Simulation summary

In$_3$GaAsSb$_3$ (R3m), (11$\bar{2}$0) facet, slab thickness = 11.2 Å by PBEsol => VBM depth below vacuum 4.61 eV
RuIr$_3$ (R$\bar{3}$m), (11$\bar{2}$0) facet, slab thickness = 6.7 Å by PET-OMat-S (machine-learned potential) => surface energy σ 2.80 J/m^2
scheelite-type YVO$_4$ (I4$_1$/a), $\mathrm{Li_{V}}$, on 1 of 8 sublattice sites by HSE06 => a-axis length 5.043 Å, c lattice constant 11.23 Å, mean dopant–neighbour distance over the 4 closest atoms 1.923 Å, lattice volume change on a per-atom basis 1.345 %
LiCa$_2$ReO$_6$ (C2/m), neutral $\mathrm{V_{O}}$ (2-fold site), 40-atom supercell by PBE0-1/3 => calculated widest band gap in the vicinity of the Fermi level 1.867 eV, calculated E$_{gap}$ (HOMO-LUMO) 0.995 eV, net spin magnetisation per cell 2 μB, largest local magnetic moment (spin contribution) 0.461 μB
In2Te (C2/m), (001) surface, 12.6 Å film by PBEsol => average distance from each atom to its closest neighbor 3.006 Å, slab thickness between the outermost nuclei 10.11 Å, minimum atomic pair distance r$_{min}$ 2.874 Å
LaSbO$_4$ (C2/c), (001) facet, slab thickness = 6.1 Å by r2SCAN => calculated direct band gap 2.687 eV
La$_2$Pt$_2$Au (P4/mbm), (100) facet, slab thickness = 11.5 Å by HSE06 => calculated bandgap 0.00 eV
SrSnO$_3$ (Cmcm), $\mathrm{Bi_{Sn}}$, on 1 of 6 sublattice sites by r2SCAN+rVV10 (remark: doubtful: it includes the strain energy of another functional's geometry) => ΔE$_{sub}$ 3.02 eV